Task: estimate the DD-r2SCANH with spin-orbit coupling result for BaAs2P (space group C2/m).
Answer: theoretical band gap E_g 1.06 eV